Formula & Symmetry & Functional & Average interband ε₂ between 800 and 2500 nm \\
\hline
tetragonal Hf2CoB2 & P4/mbm & DFT-r2SCAN & 24 \\
Hf3MnRh2 & P4/mmm & DFT-r2SCAN & 25 \\
ThPtH & P21/m & DFT-r2SCAN & 16 \\
orthorhombic Pd3Zn & Pmmn & DFT-r2SCAN & 43 \\
orthorhombic Mg3TaRh4 & Pmmm & DFT-r2SCAN & 34 \\
tetragonal Ca2AuAl7 & P4mm & DFT-r2SCAN & 31 \\
trigonal V2W6Mo & P-3m1 & DFT-r2SCAN & 36 \\
tetragonal Pd6CuSn & P4/mmm & DFT-r2SCAN & 39 \\
tetragonal ScPd5Ga & P4/mmm & DFT-r2SCAN & 21 \\
orthorhombic Ta3RuB7 & Cmcm & DFT-r2SCAN & 57 \\
monoclinic NbIr2Te6 & C2/m & r²SCAN+rVV10 & 23 \\
Mo5Al & C2/m & DFT-r2SCAN & 56 \\
Ca2Ir2Ga & C2/c & DFT-r2SCAN & 23 \\
tetragonal Ti3Mn2Co & P4/mmm & DFT-r2SCAN & 32 \\
monoclinic HfZrC & C2/m & DFT-r2SCAN & 23 \\
orthorhombic Pt6Cu5Ge & Cmmm & DFT-r2SCAN & 29 \\
hexagonal YV6Sn2Ge4 & P6/mmm & DFT-r2SCAN & 42 \\
GdPdP & P63/mmc & DFT-r2SCAN & 7.3 \\
BaRh2Sn2 & I4/mmm & DFT-r2SCAN & 25 \\
rhombohedral CaCo & R-3m & r²SCAN+rVV10 & 23 \\
hexagonal Pd5Al & P-62m & DFT-r2SCAN & 47 \\
Ca3ZnGa3Ge2 & P-62m & DFT-r2SCAN & 27 \\
monoclinic CuRhTe4 & P2/m & r²SCAN+rVV10 & 28 \\
Ta2Si & Pnma & DFT-r2SCAN & 39 \\
orthorhombic NiPd4Pt2 & Cmmm & DFT-r2SCAN & 66 \\
monoclinic Sc6As2P3S & C2/m & DFT-r2SCAN & 4.8 \\
tetragonal Ba2Au3ZnBi4 & P-4m2 & r²SCAN+rVV10 & 24 \\
tetragonal CoAgAl2 & P4/mmm & DFT-r2SCAN & 18 \\
orthorhombic ScAlB3 & Cmcm & DFT-r2SCAN & 14 \\
rhombohedral YZrP2 & R-3m & DFT-r2SCAN & 6.4 \\
Sc4Ni2InGe4 & C2/m & DFT-r2SCAN & 29 \\
monoclinic AuAs4 & P21/c & DFT-r2SCAN & 16 \\